Relaxed structures from a DFT study of an Al vacancy near the interface of Si3N4 on the polar faces of Al0.25Ga0.75N

They can include metastable forms and reference structures, such as a clean host or a free molecule. Learned potentials proposed many of the starting structures, and made any amorphous part.

A periodic cell (Al19Ga55H21N146Si50, charge -2, net moment 1 μB), relaxed in r2SCAN:
291
Lattice="11.4786 0 0 -0.4415 11.4701 0 -0.3003 -0.2072 23.7841" pbc="T T T"
H 7.299 10.291 0.02
N 10.205 1.191 0.467
N 0.037 6.628 0.514
N 9.171 4.406 0.676
N 6.099 5.009 0.744
N 7.001 1.971 0.769
N 3.853 2.716 0.823
N 0.744 3.52 0.827
N 2.138 8.913 0.803
N 10.573 9.674 0.828
N 4.311 11.086 0.774
N 1.649 0.423 0.941
N 3.118 5.81 0.886
N 8.303 7.361 0.93
N 5.246 8.063 0.854
N 7.48 10.411 1.005
Ga 8.742 2.496 1.253
Ga 1.816 7.044 1.323
Ga 10.143 7.847 1.345
Al 9.258 10.96 1.324
Ga 6.55 0.272 1.428
Al 0.418 1.686 1.369
Ga 5.696 3.186 1.405
Ga 10.959 4.862 1.402
Al 0.857 10.19 1.414
Ga 3.369 0.914 1.461
Ga 2.611 4.133 1.54
Ga 7.818 5.563 1.472
Al 4.772 6.285 1.487
Ga 3.912 9.323 1.49
Ga 6.969 8.614 1.56
N 1.504 7.326 3.223
N 9.238 10.926 3.236
N 0.327 1.718 3.273
N 8.795 2.496 3.257
N 10.975 4.823 3.31
N 5.111 6.412 3.254
N 10.088 7.835 3.301
N 0.869 10.086 3.325
N 6.544 0.205 3.374
N 3.517 0.918 3.396
N 5.679 3.309 3.354
N 2.53 3.854 3.36
N 7.881 5.509 3.385
N 3.916 9.312 3.414
N 6.979 8.653 3.464
Ga 1.696 0.465 3.915
Ga 10.096 1.223 3.947
Ga 6.995 2.016 3.935
Ga 10.558 9.637 3.927
Ga 3.894 2.774 3.982
Ga 0.835 3.499 3.963
Ga 9.226 4.264 3.958
Al 6.079 5.075 3.951
Ga -0.057 6.569 4.005
Ga 8.309 7.327 3.969
Al 5.235 8.04 3.996
Al 2.173 8.886 4.011
Ga 7.473 10.438 3.973
Ga 4.363 11.125 4.033
N 1.697 0.459 5.898
N 10.098 1.218 5.906
N 6.993 1.952 5.912
N 3.905 2.737 5.939
N 0.768 3.529 5.931
N 9.263 4.289 5.916
N 6.116 5.034 5.856
N -0.036 6.554 5.95
N 8.335 7.354 5.917
N 5.2 8.132 5.892
N 2.167 8.856 5.905
N 10.541 9.646 5.886
N 7.43 10.456 5.934
N 4.378 11.119 5.995
N 2.981 5.853 6.107
Al 6.551 0.21 6.53
Ga 8.765 2.494 6.513
Ga 5.665 3.265 6.522
Ga 2.58 4.076 6.479
Al 10.996 4.793 6.526
Ga 7.869 5.547 6.484
Ga 4.745 6.306 6.472
Al 1.731 7.084 6.509
Ga 10.111 7.865 6.524
Ga 6.971 8.635 6.492
Al 3.903 9.35 6.521
Ga 0.839 10.145 6.544
Ga 9.216 10.91 6.542
Ga 3.462 0.965 6.552
Ga 0.391 1.739 6.555
N 6.539 0.213 8.442
N 10.993 4.791 8.431
N 7.834 5.549 8.435
N 1.69 7.132 8.421
N 3.921 9.326 8.421
N 3.425 0.994 8.533
N 0.415 1.695 8.541
N 8.76 2.498 8.464
N 5.635 3.281 8.499
N 2.605 3.978 8.505
N 4.855 6.32 8.497
N 10.097 7.912 8.477
N 6.947 8.627 8.45
N 0.844 10.201 8.531
N 9.214 10.913 8.502
Ga 9.202 4.311 9.022
Al 6.108 5.035 9.04
Ga 3.021 5.815 9.006
Ga -0.048 6.607 9.033
Ga 8.309 7.356 9.004
Al 5.224 8.082 9.022
Ga 10.09 1.234 9.106
Ga 6.979 1.999 9.084
Al 3.896 2.756 9.094
Ga 0.85 3.515 9.126
Ga 2.149 8.866 9.117
Ga 7.429 10.403 9.073
Ga 4.309 11.13 9.054
Al 1.721 0.458 9.167
Ga 10.561 9.69 9.179
N 6.132 4.999 10.945
N 8.341 7.38 10.923
N 5.211 8.094 10.92
N 3.907 2.761 11.008
N 9.192 4.31 10.955
N 2.959 5.843 11.01
N -0.028 6.642 10.962
N 7.434 10.407 11.044
N 4.263 11.049 11.006
N 1.695 0.459 11.112
N 10.07 1.294 11.059
N 7.041 1.975 11.067
N 0.812 3.493 11.143
N 2.179 8.813 11.093
N 10.56 9.755 11.213
Ga 10.964 4.864 11.521
Ga 4.772 6.271 11.525
Ga 6.469 0.161 11.578
Al 8.785 2.577 11.574
Ga 5.675 3.232 11.62
Ga 7.858 5.619 11.575
Ga 10.094 7.901 11.598
Ga 6.981 8.594 11.556
Al 3.928 9.269 11.602
Ga 3.491 0.973 11.698
Al 0.351 1.71 11.656
Al 1.671 7.067 11.658
Ga 9.132 11.023 11.743
Ga 2.602 4.068 11.754
Ga 0.943 10.118 11.865
H 0.217 1.507 13.234
H 3.819 1.147 13.3
N 6.086 -0.019 13.409
N 8.935 2.944 13.385
N 4.995 6.11 13.44
N 6.973 8.281 13.449
N 10.784 5.201 13.454
N 8.068 5.77 13.498
N 1.388 7.149 13.542
N 9.985 7.819 13.496
N 2.942 4.272 13.645
N 4.051 8.691 13.558
N 5.566 3.145 13.718
N 9.009 -0.003 13.805
N 1.569 9.829 13.82
H 6.537 3.387 13.947
H -0.024 4.535 13.867
Si 9.14 4.565 13.93
Si 8.388 7.414 14.002
Si 5.481 7.614 14.032
H 4.257 9.625 13.951
Si -0.22 6.841 14.108
Si 4.545 4.655 14.193
H 0.43 2.645 14.282
Si 2.376 8.34 14.309
Si 5.556 1.325 14.406
H 9.308 10.97 14.351
Si 6.942 11.183 14.479
Si 8.817 1.718 14.56
N 0.541 3.38 14.996
N 7.231 1.383 15.123
Si 2.163 3.895 15.104
Si 0.884 10.597 15.111
N 1.509 0.8 15.37
N 10.659 10.641 15.534
N 9.192 4.317 15.6
N 3.356 2.73 15.694
N 5.679 7.651 15.747
N 8.456 7.856 15.712
N 4.637 0.448 15.759
N 10.078 1.831 15.765
N 6.577 10.175 15.783
N 4.695 4.832 15.929
N -0.391 6.792 15.863
Si 10.605 3.451 16.019
N 2.795 8.041 16.003
Si -0.117 0.803 16.132
Si 3.008 1.17 16.134
H 9.041 5.114 16.205
N 1.939 5.249 16.235
Si 7.025 8.587 16.289
Si 9.798 7.584 16.746
Si 4.361 7.923 16.74
Si 4.526 3.34 16.821
N 1.275 10.02 16.753
Si 5.256 10.861 16.771
H 6.406 2.055 16.901
Si 3.433 5.39 17.042
Si 0.49 5.749 16.997
Si -0.375 10.198 17.156
N 4.235 9.569 17.379
N 11.066 4.204 17.458
Si 2.499 9.158 17.451
N 5.683 2.359 17.56
H 6.811 6.044 17.678
N 2.578 1.348 17.779
N 10.29 8.915 17.792
N -0.156 0.316 17.859
N 9.394 6.431 17.937
N 4.046 6.696 17.942
N 6.84 0.12 18.023
N 3.48 3.998 18.037
N 7.074 8.767 18.002
H 2.026 0.611 18.191
N 0.6 6.744 18.432
H 8.729 2.135 18.52
Si 7.921 5.988 18.642
Si 7.36 10.361 18.731
Si 2.665 2.727 18.784
Si 10.053 3.883 18.899
Si 5.894 1.279 18.999
N 9.638 2.203 18.971
N 8.348 4.423 19.181
Si 10.564 6.508 19.223
N 2.099 8.843 19.185
Si 10.355 0.684 19.283
N 8.969 10.671 19.355
Si 10.099 9.293 19.498
Si 6.495 8.124 19.57
Si 4.271 6.271 19.668
N 4.965 -0.07 19.795
N 1.296 3.022 19.815
Si 1.598 7.26 19.791
N 3.824 2.29 19.948
N 10.925 4.971 19.918
N 5.421 4.896 19.989
N 2.56 5.854 20.116
N 7.491 6.859 20.091
N 4.886 7.92 20.115
N 6.397 2.473 20.212
N 9.89 7.766 20.165
N 6.633 9.753 20.168
Si 7.11 4.038 20.29
N 2.134 0.317 20.354
N -0.035 9.886 20.445
Si 1.713 10.061 20.433
Si 1.117 4.645 20.468
Si 3.768 0.737 20.646
Si 4.89 3.369 20.599
Si 4.773 9.739 20.656
Si 1.121 1.594 20.911
N 10.983 0.929 20.993
H -0.393 10.704 20.959
Si 8.688 7.365 21.323
N 0.695 7.357 21.397
H 0.158 8.223 21.363
N 3.131 9.879 21.524
Si 7.253 10.097 21.772
N 8.362 0.282 22.011
N 7.346 4.311 22.018
N 4.499 3.648 22.244
N 0.763 4.822 22.169
N 9.536 6.019 22.198
N 8.201 8.747 22.158
N 5.522 10.155 22.248
N 4.07 0.945 22.315
H 7.568 0.815 22.389
Si 9.803 1.255 22.393
N 1.669 2.296 22.385
N 10.101 3.03 22.363
H 5.481 6.126 22.367
Si -0.173 6.233 22.502
Si 8.95 4.393 22.694
Si 5.762 4.742 22.798
Si 4.048 10.837 22.82
Si 3.425 2.416 22.906
Si 0.372 3.347 22.906
H 4.977 7.949 23.622
H 1.931 8.718 23.569
H 10.226 9.443 23.588
H 7.935 7.295 23.704

A periodic cell (Al19Ga55H21N146Si50, charge -2, net moment 1 μB), relaxed in r2SCAN:
291
Lattice="11.4786 0 0 -0.4415 11.4701 0 -0.3003 -0.2072 23.7841" pbc="T T T"
H 7.29 10.294 0.023
N 10.2 1.199 0.471
N 0.036 6.631 0.527
N 9.169 4.411 0.68
N 6.096 5.014 0.747
N 6.997 1.976 0.774
N 3.849 2.719 0.824
N 0.743 3.527 0.831
N 2.129 8.915 0.814
N 10.568 9.681 0.836
N 4.307 11.091 0.776
N 1.642 0.43 0.938
N 3.101 5.816 0.95
N 8.297 7.368 0.932
N 5.238 8.064 0.857
N 7.473 10.416 1.007
Ga 8.739 2.504 1.257
Al 9.253 10.963 1.327
Ga 6.544 0.276 1.431
Al 0.413 1.69 1.371
Ga 5.693 3.191 1.405
Ga 10.957 4.878 1.408
Ga 1.786 7.066 1.445
Ga 10.141 7.854 1.365
Al 0.853 10.195 1.429
Ga 3.361 0.911 1.46
Ga 2.596 4.115 1.522
Ga 7.82 5.572 1.474
Al 4.782 6.291 1.495
Ga 3.897 9.324 1.493
Ga 6.962 8.62 1.565
N 9.228 10.939 3.238
N 0.325 1.743 3.278
N 8.79 2.507 3.261
N 2.515 3.777 3.343
N 10.966 4.84 3.315
N 5.116 6.413 3.261
N 1.526 7.305 3.281
N 10.047 7.85 3.311
N 0.856 10.137 3.339
N 6.533 0.212 3.377
N 3.511 0.927 3.398
N 5.677 3.315 3.358
N 7.874 5.516 3.387
N 3.896 9.32 3.416
N 6.954 8.662 3.468
Ga 1.685 0.476 3.923
Ga 10.091 1.231 3.947
Ga 6.996 2.018 3.936
Ga 10.556 9.64 3.922
Ga 3.921 2.751 3.997
Ga 0.796 3.523 3.976
Ga 9.223 4.279 3.96
Al 6.086 5.077 3.956
Ga -0.03 6.614 3.984
Ga 8.294 7.341 3.972
Al 5.21 8.051 3.996
Al 2.123 8.858 3.984
Ga 7.464 10.443 3.973
Ga 4.35 11.119 4.031
N 1.692 0.469 5.908
N 10.091 1.222 5.908
N 6.988 1.955 5.915
N 3.904 2.735 5.945
N 0.761 3.536 5.938
N 9.256 4.292 5.92
N 6.113 5.032 5.86
N 8.321 7.358 5.922
N 5.186 8.131 5.895
N 2.156 8.861 5.902
N 10.532 9.652 5.888
N 7.421 10.459 5.935
N -0.05 6.557 5.952
N 4.371 11.12 5.996
N 2.982 5.831 6.108
Al 6.543 0.211 6.531
Ga 8.76 2.498 6.515
Ga 5.666 3.265 6.529
Ga 2.571 4.051 6.499
Al 10.986 4.805 6.526
Ga 7.867 5.553 6.487
Ga 4.755 6.307 6.472
Al 1.714 7.091 6.473
Ga 10.104 7.868 6.517
Ga 6.961 8.64 6.491
Al 3.886 9.352 6.515
Ga 0.831 10.146 6.537
Ga 9.209 10.911 6.54
Ga 3.456 0.959 6.559
Ga 0.381 1.74 6.56
N 6.532 0.215 8.444
N 10.988 4.791 8.433
N 7.827 5.551 8.438
N 1.696 7.121 8.4
N 3.916 9.328 8.419
N 3.42 0.995 8.537
N 0.409 1.697 8.545
N 8.753 2.5 8.467
N 5.629 3.282 8.503
N 2.601 3.979 8.509
N 4.843 6.319 8.491
N 10.093 7.914 8.476
N 6.939 8.629 8.451
N 0.839 10.2 8.53
N 9.207 10.915 8.502
Ga 9.196 4.313 9.024
Al 6.103 5.036 9.043
Ga 3.015 5.815 9.021
Ga -0.049 6.609 9.022
Ga 8.305 7.36 9.003
Al 5.217 8.084 9.019
Ga 10.083 1.234 9.108
Ga 6.975 1.999 9.088
Al 3.893 2.753 9.1
Ga 0.84 3.515 9.131
Ga 2.143 8.862 9.106
Ga 7.423 10.405 9.074
Ga 4.303 11.129 9.056
Al 1.714 0.457 9.168
Ga 10.555 9.691 9.176
N 6.126 5.001 10.947
N 8.336 7.382 10.923
N 5.205 8.093 10.918
N 3.902 2.762 11.011
N 9.187 4.313 10.957
N 2.955 5.844 11.015
N -0.029 6.644 10.955
N 7.428 10.409 11.046
N 4.258 11.049 11.008
N 1.689 0.46 11.111
N 10.064 1.296 11.061
N 7.036 1.978 11.07
N 0.808 3.495 11.146
N 2.173 8.812 11.087
N 10.554 9.756 11.212
Ga 10.96 4.868 11.52
Ga 4.769 6.273 11.531
Ga 6.463 0.164 11.581
Al 8.781 2.579 11.576
Ga 5.669 3.233 11.623
Ga 7.854 5.621 11.576
Ga 10.09 7.902 11.595
Ga 6.976 8.596 11.555
Al 3.922 9.269 11.599
Ga 3.482 0.972 11.704
Al 0.346 1.71 11.657
Al 1.666 7.07 11.659
Ga 9.127 11.024 11.744
Ga 2.598 4.068 11.761
Ga 0.937 10.118 11.862
H 0.214 1.508 13.236
H 3.792 1.144 13.299
N 6.083 -0.008 13.414
N 8.933 2.947 13.387
N 4.993 6.113 13.443
N 6.97 8.284 13.449
N 10.782 5.205 13.453
N 8.065 5.773 13.499
N 1.385 7.152 13.543
N 9.982 7.821 13.495
N 2.94 4.277 13.648
N 4.048 8.694 13.556
N 5.564 3.147 13.723
N 9.008 0 13.807
N 1.565 9.832 13.82
H 6.535 3.392 13.949
H -0.026 4.538 13.866
Si 9.138 4.568 13.931
H 4.253 9.629 13.947
Si 8.385 7.418 14.003
Si 5.478 7.619 14.034
Si -0.223 6.844 14.11
Si 4.543 4.659 14.198
H 0.43 2.65 14.285
Si 2.373 8.344 14.31
Si 5.565 1.333 14.418
H 9.307 10.974 14.353
Si 6.941 11.187 14.481
Si 8.819 1.722 14.562
N 0.539 3.385 14.998
N 7.234 1.387 15.13
Si 2.161 3.9 15.109
Si 0.883 10.602 15.111
N 1.509 0.805 15.372
N 10.658 10.646 15.536
N 9.191 4.322 15.601
N 3.354 2.736 15.698
N 5.678 7.656 15.749
N 8.454 7.86 15.713
N 4.638 0.456 15.763
N 10.078 1.836 15.768
N 6.576 10.179 15.786
N 4.694 4.837 15.933
N -0.393 6.797 15.865
Si 10.604 3.457 16.022
N 2.794 8.046 16.003
Si -0.117 0.808 16.135
Si 3.008 1.176 16.138
H 9.039 5.118 16.206
N 1.937 5.255 16.238
Si 7.024 8.591 16.292
Si 9.796 7.588 16.749
Si 4.359 7.928 16.742
Si 4.525 3.346 16.826
N 1.274 10.024 16.753
Si 5.255 10.866 16.774
H 6.407 2.064 16.907
Si 3.431 5.396 17.045
Si 0.489 5.754 17.001
Si -0.377 10.203 17.157
N 4.233 9.575 17.38
N 11.065 4.21 17.461
Si 2.497 9.162 17.453
N 5.683 2.367 17.565
H 6.811 6.049 17.682
N 2.577 1.355 17.782
N 10.288 8.92 17.794
N -0.157 0.32 17.861
N 9.394 6.436 17.94
N 4.045 6.702 17.944
N 6.84 0.126 18.025
N 3.479 4.005 18.041
N 7.073 8.772 18.005
H 2.026 0.617 18.195
N 0.6 6.749 18.436
H 8.731 2.14 18.519
Si 7.921 5.993 18.646
Si 7.359 10.366 18.734
Si 2.663 2.733 18.788
Si 10.054 3.888 18.904
Si 5.895 1.284 19.003
N 9.638 2.208 18.974
N 8.348 4.428 19.185
Si 10.564 6.513 19.227
N 2.098 8.848 19.187
Si 10.355 0.689 19.286
N 8.968 10.676 19.357
Si 10.098 9.298 19.5
Si 6.496 8.13 19.574
Si 4.27 6.278 19.671
N 4.965 -0.064 19.796
N 1.294 3.029 19.819
Si 1.597 7.267 19.797
N 10.925 4.976 19.923
N 3.821 2.296 19.952
N 5.42 4.902 19.993
N 2.56 5.861 20.122
N 7.492 6.864 20.095
N 4.886 7.926 20.118
N 6.396 2.479 20.216
N 9.89 7.772 20.168
N 6.632 9.759 20.17
Si 7.11 4.043 20.293
N 2.133 0.323 20.357
N -0.036 9.893 20.445
Si 1.712 10.067 20.435
Si 1.117 4.653 20.474
Si 3.767 0.742 20.648
Si 4.889 3.375 20.602
Si 4.772 9.746 20.658
Si 1.12 1.599 20.914
N 10.982 0.935 20.996
H -0.395 10.708 20.962
Si 8.69 7.371 21.328
N 0.696 7.364 21.403
H 0.157 8.229 21.368
N 3.131 9.886 21.523
Si 7.252 10.103 21.775
N 8.361 0.289 22.014
N 7.347 4.318 22.021
N 4.497 3.654 22.248
N 0.769 4.831 22.178
N 9.539 6.026 22.202
N 8.2 8.754 22.158
N 5.521 10.16 22.25
N 4.07 0.949 22.317
H 7.567 0.821 22.393
Si 9.801 1.26 22.397
N 1.668 2.303 22.387
N 10.103 3.038 22.367
H 5.477 6.13 22.37
Si -0.168 6.243 22.521
Si 8.951 4.402 22.698
Si 5.764 4.746 22.8
Si 4.045 10.839 22.823
Si 3.424 2.418 22.905
Si 0.37 3.353 22.908
H 4.97 7.951 23.625
H 1.913 8.696 23.58
H 10.228 9.445 23.596
H 7.931 7.303 23.706

A periodic cell (Al19Ga55H21N146Si50, charge -1), relaxed in r2SCAN:
291
Lattice="11.4786 0 0 -0.4415 11.4701 0 -0.3003 -0.2072 23.7841" pbc="T T T"
H 7.283 10.314 0.015
N 10.204 1.201 0.467
N 0.042 6.631 0.524
N 9.175 4.409 0.675
N 6.101 5.018 0.739
N 6.998 1.98 0.775
N 3.849 2.722 0.819
N 0.748 3.527 0.828
N 5.246 8.068 0.846
N 2.136 8.913 0.805
N 10.571 9.681 0.823
N 4.31 11.091 0.772
N 1.645 0.431 0.948
N 8.301 7.369 0.922
N 3.105 5.816 1.026
N 7.475 10.423 1
Ga 8.744 2.502 1.249
Ga 10.14 7.856 1.348
Al 9.255 10.966 1.315
Ga 6.545 0.279 1.426
Al 0.407 1.691 1.364
Ga 5.695 3.194 1.397
Ga 10.957 4.875 1.401
Ga 1.77 7.08 1.423
Al 0.852 10.191 1.414
Ga 3.372 0.91 1.451
Ga 2.584 4.083 1.519
Ga 7.831 5.571 1.46
Al 4.816 6.298 1.462
Ga 6.976 8.629 1.548
Ga 3.905 9.329 1.484
N 5.133 6.422 3.249
N 9.23 10.936 3.23
N 0.326 1.736 3.272
N 8.79 2.507 3.255
N 2.506 3.77 3.345
N 10.964 4.838 3.31
N 1.511 7.318 3.273
N 10.059 7.848 3.299
N 0.859 10.121 3.322
N 6.535 0.211 3.372
N 3.51 0.927 3.39
N 5.673 3.317 3.352
N 7.867 5.523 3.376
N 3.9 9.319 3.408
N 6.959 8.653 3.454
Ga 1.687 0.472 3.921
Ga 10.087 1.229 3.947
Ga 6.998 2.016 3.934
Ga 10.554 9.642 3.921
Ga 3.922 2.749 4.001
Ga 0.785 3.515 3.982
Ga 9.217 4.275 3.958
Al 6.096 5.06 3.964
Ga -0.049 6.603 3.992
Ga 8.303 7.341 3.971
Al 5.219 8.074 4.003
Al 2.138 8.874 3.993
Ga 7.466 10.444 3.971
Ga 4.356 11.126 4.033
N 1.694 0.466 5.899
N 10.094 1.222 5.902
N 6.99 1.955 5.909
N 3.907 2.735 5.942
N 0.763 3.535 5.934
N 9.258 4.293 5.912
N 6.115 5.033 5.857
N -0.044 6.556 5.946
N 8.327 7.358 5.915
N 5.192 8.131 5.891
N 2.162 8.861 5.898
N 10.537 9.651 5.88
N 7.424 10.458 5.928
N 4.374 11.12 5.99
N 2.992 5.835 6.085
Al 6.548 0.211 6.532
Ga 8.762 2.496 6.516
Ga 5.67 3.262 6.535
Ga 2.572 4.045 6.501
Al 10.986 4.802 6.529
Ga 7.873 5.553 6.492
Ga 4.771 6.312 6.487
Al 1.713 7.097 6.477
Ga 10.107 7.871 6.522
Ga 6.97 8.641 6.497
Al 3.893 9.355 6.521
Ga 0.833 10.147 6.543
Ga 9.212 10.911 6.542
Ga 3.458 0.957 6.562
Ga 0.383 1.736 6.562
N 6.537 0.214 8.44
N 10.992 4.79 8.429
N 7.831 5.55 8.435
N 1.708 7.113 8.393
N 6.945 8.627 8.449
N 3.922 9.326 8.417
N 3.424 0.994 8.532
N 0.415 1.696 8.539
N 8.758 2.499 8.463
N 5.634 3.281 8.5
N 2.607 3.985 8.499
N 4.845 6.317 8.487
N 10.1 7.912 8.473
N 0.845 10.196 8.525
N 9.212 10.913 8.498
Ga 9.2 4.31 9.028
Al 6.109 5.033 9.047
Ga 3.021 5.813 9.043
Ga -0.044 6.605 9.025
Ga 8.312 7.358 9.008
Al 5.223 8.086 9.025
Ga 10.088 1.233 9.11
Ga 6.981 1.997 9.091
Al 3.899 2.752 9.101
Ga 0.843 3.514 9.132
Ga 2.151 8.86 9.11
Ga 7.428 10.405 9.079
Ga 4.309 11.129 9.062
Al 1.719 0.454 9.17
Ga 10.56 9.69 9.182
N 6.131 4.999 10.946
N 8.343 7.38 10.923
N 5.212 8.089 10.917
N 3.906 2.761 11.007
N 9.193 4.311 10.956
N 2.963 5.841 11.02
N -0.021 6.642 10.953
N 7.433 10.409 11.046
N 4.264 11.048 11.008
N 1.691 0.455 11.104
N 10.069 1.294 11.059
N 7.041 1.977 11.068
N 0.815 3.493 11.14
N 2.18 8.808 11.084
N 10.56 9.754 11.21
Ga 10.966 4.866 11.522
Ga 4.778 6.271 11.54
Ga 6.467 0.164 11.585
Al 8.787 2.577 11.578
Ga 5.673 3.229 11.626
Ga 7.86 5.619 11.58
Ga 10.097 7.9 11.598
Ga 6.983 8.594 11.558
Al 3.928 9.267 11.602
Ga 3.482 0.969 11.709
Al 0.352 1.707 11.656
Al 1.672 7.068 11.664
Ga 9.132 11.023 11.749
Ga 2.605 4.063 11.768
Ga 0.943 10.116 11.864
H 0.223 1.507 13.235
H 3.761 1.132 13.295
N 6.092 -0.001 13.417
N 8.941 2.945 13.387
N 5.003 6.111 13.445
N 6.979 8.283 13.449
N 10.791 5.202 13.453
N 8.073 5.771 13.499
N 1.394 7.15 13.543
N 9.991 7.819 13.495
N 2.95 4.276 13.65
N 4.056 8.693 13.555
N 5.574 3.143 13.724
N 9.018 -0.003 13.804
N 1.573 9.83 13.816
H 6.546 3.392 13.944
H -0.017 4.536 13.868
Si 9.146 4.566 13.933
H 4.261 9.628 13.948
Si 8.394 7.415 14.004
Si 5.487 7.618 14.036
Si -0.214 6.842 14.111
Si 4.553 4.657 14.201
H 0.44 2.649 14.288
Si 2.382 8.342 14.311
Si 5.589 1.338 14.431
H 9.318 10.971 14.353
Si 6.953 11.184 14.481
Si 8.832 1.72 14.564
N 0.549 3.385 15
N 7.25 1.385 15.137
Si 2.171 3.898 15.111
Si 0.893 10.602 15.108
N 1.52 0.804 15.372
N 10.667 10.646 15.533
N 9.201 4.321 15.602
N 3.366 2.737 15.7
N 8.464 7.857 15.713
N 4.652 0.459 15.765
N 10.09 1.835 15.769
N 5.687 7.654 15.75
N 6.586 10.176 15.785
N 4.705 4.837 15.936
N -0.383 6.794 15.866
Si 10.615 3.457 16.024
N 2.804 8.045 16.003
Si -0.105 0.807 16.133
Si 3.019 1.176 16.137
H 9.047 5.117 16.207
N 1.947 5.254 16.239
Si 7.033 8.588 16.291
Si 9.806 7.586 16.747
Si 4.369 7.928 16.742
Si 4.536 3.345 16.828
N 1.283 10.023 16.75
Si 5.266 10.864 16.773
H 6.42 2.066 16.911
Si 3.441 5.395 17.045
Si 0.499 5.753 17
Si -0.368 10.2 17.153
Si 2.507 9.163 17.45
N 4.243 9.574 17.381
N 11.075 4.208 17.464
N 5.695 2.367 17.569
H 6.818 6.046 17.683
N 2.587 1.353 17.783
N 10.299 8.917 17.793
N -0.147 0.317 17.86
N 9.403 6.434 17.94
N 4.053 6.701 17.945
N 6.852 0.123 18.025
N 3.49 4.005 18.044
N 7.083 8.769 18.004
H 2.031 0.617 18.191
N 0.609 6.746 18.438
H 8.75 2.138 18.498
Si 7.93 5.992 18.644
Si 7.37 10.362 18.732
Si 2.669 2.733 18.785
Si 10.065 3.886 18.904
Si 5.911 1.28 19.001
N 9.645 2.206 18.976
N 8.358 4.427 19.186
Si 10.572 6.512 19.225
N 2.107 8.848 19.186
Si 10.362 0.685 19.28
N 8.977 10.672 19.358
Si 10.109 9.296 19.497
Si 6.503 8.127 19.571
Si 4.278 6.278 19.668
N 4.976 -0.063 19.798
N 1.3 3.029 19.819
Si 1.607 7.267 19.793
N 10.934 4.976 19.928
N 3.819 2.3 19.961
N 5.429 4.903 19.998
N 2.569 5.86 20.125
N 7.5 6.862 20.095
N 4.895 7.924 20.119
N 6.401 2.477 20.218
N 9.901 7.771 20.169
N 6.64 9.756 20.169
Si 7.116 4.041 20.287
N 2.141 0.321 20.357
N -0.027 9.89 20.448
Si 1.719 10.065 20.432
Si 1.129 4.654 20.469
Si 3.775 0.743 20.643
Si 4.895 3.375 20.598
Si 4.782 9.743 20.654
Si 1.127 1.597 20.908
N 10.989 0.935 20.995
H -0.387 10.705 20.965
Si 8.697 7.372 21.323
N 0.707 7.366 21.407
H 0.168 8.231 21.37
N 3.139 9.883 21.524
Si 7.262 10.099 21.77
N 8.369 0.287 22.01
N 7.355 4.316 22.019
N 4.503 3.657 22.248
N 0.784 4.832 22.182
N 9.547 6.026 22.204
N 8.208 8.75 22.164
N 4.077 0.948 22.317
N 5.53 10.156 22.252
H 7.57 0.824 22.371
Si 9.809 1.259 22.382
N 1.671 2.297 22.389
N 10.112 3.038 22.366
H 5.483 6.134 22.37
Si -0.162 6.243 22.507
Si 8.96 4.403 22.689
Si 5.775 4.747 22.786
Si 4.053 10.837 22.813
Si 3.429 2.417 22.895
Si 0.374 3.352 22.899
H 4.985 7.965 23.614
H 1.919 8.694 23.57
H 10.22 9.444 23.583
H 7.938 7.308 23.695
